Crystal & Space group & Case & Method & Work function φ [eV] \\
\hline
VAl12 & Im-3 & (001) surface, 3.8 Å film & r2SCAN+rVV10 & 4.13 \\
Y2ZrZn3 & P-3m1 & (10-10) surface, 12.6 Å film & DFT-r2SCAN & 3.11 \\
Ru$_{5}$NbTi$_{4}$ & P4/mmm & (1 1 0) surface, slab thickness = 8.7 Å & DFT-r2SCAN & 4.54 \\
Au$_{3}$Hf$_{2}$ & P4/nmm & (1 1 0) surface, slab thickness = 9.9 Å & DFT (LDA) & 4.76 \\
Nb2Si & I4/mcm & (101) surface, 5.9 Å film & TASK & 3.29 \\
PtNb$_{4}$Ta$_{5}$ & P4/mmm & (1 1 0) surface, slab thickness = 9.3 Å & DFT-HSE06 & 4.69 \\
Pd$_{3}$Ca$_{2}$ & P4/mbm & (1 0 0) surface, slab thickness = 3.5 Å & DFT-HSE06 & 2.98 \\
MoTi$_{2}$Ge$_{6}$ & C222 & (0 0 1) surface, slab thickness = 20.1 Å & DFT (LDA) & 4.09 \\
Ti2RhSi2 & P4/mbm & (100) surface, 9.1 Å film & DFT (LDA) & 4.35 \\
Sn$_{3}$Ni & P6$_{3}$/m & (0001) surface, slab thickness = 7.9 Å & DFT-r2SCAN & 4.18 \\
Nb2IrPd & - & (110) film, about 8 Å thick, with Ti for the outermost Nb & DFT-r2SCAN & 4.14 \\
SrAu2AgGe & - & (010) film, about 9 Å thick ({100} on the underlying tetragonal axes), with Si for the outermost Ge & SOGGA & 3.61 \\
NiCo$_{2}$ & I4$_{1}$/amd & (0 0 1) surface, slab thickness = 20.7 Å & BEEF-vdW & 4.85 \\
Ca2AlSi & Amm2 & (010) surface, 19.9 Å film & DFT (LDA) & 3.26 \\
GaAu$_{2}$Zr & Fm$\bar{3}$m & (1 1 0) surface, slab thickness = 9.3 Å & r2SCAN+SOC & 4.70 \\
full-Heusler AlCo$_{2}$Mn & - & (1 1 0) surface, slab thickness = 8.0 Å & DFT-PBEsol & 4.80 \\